hexagonal wurtzite ZnO(0001) surface hydroxylated with 5.6 bridge-bonded OH per nm², reaction O-SnMe(NMe2)2* + H2O → O-SnMe(NMe2)(OH)* + HNMe2 (co-reactant's ligand exchange; following O-H* + SnMe(NMe2)3 → O-SnMe(NMe2)2* + HNMe2; the grafted Sn is bonded to one O and one OH of the surface), surface cell area 1.08 nm² | transition-state theory on RPBE//r2SCAN+rVV10 (remark: r2SCAN+rVV10 missed its lab check on barriers; a barrierless path may exist; a higher saddle may lie on the way; the polar slab has an unscreened field; the reference surface relaxed to a lower form; the surface rearranged as it relaxed) | log10 of the rate of crossing the barrier in s⁻¹ (from the gas at 1 Torr, per free site, 400 °C): 2.6 | log10 of the rate constant of crossing the barrier in s⁻¹ (from an intermediate, 100 °C): -3.5 | log10 of the rate constant of crossing the barrier in s⁻¹ (from an intermediate, 200 °C): 0.2 | log10 of the rate constant of crossing the barrier in s⁻¹ (from an intermediate, 300 °C): 2.5 | log10 of the rate constant of crossing the barrier in s⁻¹ (from an intermediate, 400 °C): 4.2
wurtzite AlN, nearest-neighbor V$_\text{N}$–Sc$_\text{Al}$ pair, charge -1, spin 1, about Cs symmetry, nucleus: Al with 3 N at 1.91 to 1.93 Å, 2.82 Å from the atom with the most spin | HSE06 (remark: the isotropic part lacks core polarization) | isotropic ²⁷Al hyperfine coupling a: 125 MHz | axial ²⁷Al hyperfine coupling b (A∥ = a + 2b): 9.20 MHz
GaAs (F-43m) with P on 6.25% of the As sites (1.4×10²¹ cm⁻³), periodic array of neutral dopants, at the undoped r2SCAN lattice, no spin-orbit coupling | LAK on r2SCAN geometries (remark: the same calculation in HSE06 missed its lab check) | computed change in the band gap on doping (between the host-like band edges): 0.021 eV
SiH$_{2}$I$_{2}$(a) → SiH$_{2}$I(a) + I(a) on the Mo(110) facet | r2SCAN+rVV10//rev-vdW-DF2 (remark: the same calculation in rev-vdW-DF2 missed its lab check; it probably has a faster way to split; no saddle, as the path falls straight to the products; a reactant or product has no intact minimum; further bonds break past the saddle) | energy of the proposed path's top relative to the gas-phase reactant: -0.79 eV